Calculated properties

Calculations on intermetallic V2Ni2PtPd [#25] (-1.5% (100) biaxial strain) with DFT-r2SCAN yield a density of states within about 0.2 eV of the Fermi level of 0.804 states/eV per atom, an energy relative to the unstrained cell of 7.153 meV/atom and a mean in-plane stress, positive in tension of -5.864 GPa. Calculations on BaAuO2 (barium gold oxide) [#194] (+1.12% shear, axes [0001] and [11-20]) with DFT (LDA) yield a density of states within about 0.2 eV of the Fermi level of 1.507 states/eV per atom. With DFT-PBEsol, we obtain for intermetallic Ag2Al [#15] (cell parameters taken from Ag2In) a density of states within about 0.2 eV of the Fermi level of 0.330 states/eV per atom, a Drude plasma energy (mean over directions) of 7.481 eV and a resistivity times mean free path, ρλ (mean over directions) of 10.13 10⁻¹⁶ Ω m². Calculations on intermetallic MgAuPtAl [#216] with DFT-PBEsol yield a density of states within about 0.2 eV of the Fermi level of 0.283 states/eV per atom, a mean Fermi velocity of 11.62 10⁵ m/s, a shear modulus (Hill average) of 35.48 GPa, a Young's modulus (Hill average) of 98.26 GPa, an elastic constant C11 of 159.8 GPa and an elastic constant C12 of 133.3 GPa. Calculations on ZnRuAs (zinc ruthenium arsenide) [#129] with DFT (LDA) yield a density of states within about 0.2 eV of the Fermi level of 0.434 states/eV per atom. With DFT (LDA), we obtain for AuGaSn [F-43m] a density of states within about 0.2 eV of the Fermi level of 0.325 states/eV per atom and a mean Fermi velocity of 10.74 10⁵ m/s. Calculations on intermetallic Zr3CoZn2 [#123] with DFT (LDA) (remark: not the ground state; doubtful) yield a density of states within about 0.2 eV of the Fermi level of 0.654 states/eV per atom. With r2SCAN-L, we obtain for intermetallic Nb2V3Al [#166] (+2.4% biaxial (11-20) strain at constant perpendicular cell length) a density of states within about 0.2 eV of the Fermi level of 1.135 states/eV per atom. Calculations on intermetallic AgCu5 [#155] with DFT-HSE06 yield a density of states within about 0.2 eV of the Fermi level of 0.243 states/eV per atom. With DFT-HSE06, we obtain for NiCuAs2 [P-3m1] a density of states within about 0.2 eV of the Fermi level of 0.264 states/eV per atom, a mean Fermi velocity of 8.568 10⁵ m/s, a shear modulus (Hill average) of 25.89 GPa, a Young's modulus (Hill average) of 72.13 GPa, an elastic constant C11 of 158.0 GPa and an elastic constant C12 of 132.0 GPa. With AM05, we obtain for intermetallic LaAuPd2 [#160] (cell parameters taken from LaAuCu2) a density of states within about 0.2 eV of the Fermi level of 0.598 states/eV per atom and a mean Fermi velocity of 3.672 10⁵ m/s. With vdW-DF-cx, we obtain for SrAu3 [R-3m] a density of states within about 0.2 eV of the Fermi level of 0.301 states/eV per atom and a mean Fermi velocity of 8.418 10⁵ m/s. Calculations on WTa2S5Te [#8] with rVV10 yield a density of states within about 0.2 eV of the Fermi level of 0.471 states/eV per atom. Calculations on YTaB4 (yttrium tantalum boride) [#191] with DFT-PBEsol yield a density of states within about 0.2 eV of the Fermi level of 0.146 states/eV per atom, a shear modulus (Hill average) of 228.1 GPa, a Young's modulus (Hill average) of 518.2 GPa, an elastic constant C11 of 561.7 GPa, an elastic constant C12 of 47.83 GPa and an elastic constant C13 of 123.0 GPa. Calculations on Ti5Ir [Cmmm] with AM05 yield a density of states within about 0.2 eV of the Fermi level of 1.379 states/eV per atom. With DFT-HSE06, we obtain for RhAl3 [P4/nmm] (remark: doubtful: differences from other cells or methods may come from unequal k-meshes, smearings or other settings) a density of states within about 0.2 eV of the Fermi level of 0.340 states/eV per atom.